Computed values

a-InGaZnO4, O atom (bonded to 4 Zn; 3.15 Å from the defect) at an O vacancy holding one H (charge +1; as H on metal; the missing O was bonded to 1 In, 1 Ga and 1 Zn; nearest metals Ga at 2.0 Å, Zn at 2.0 Å, In at 2.5 Å, Zn at 3.2 Å and In at 3.4 Å) by LAK on r2SCAN geometries (remark: such values missed their lab check; a learned potential made the glass; the sign means little, as η is near 1) => ¹⁷O quadrupole coupling C_Q (eQV_zz/h) -1.79 MHz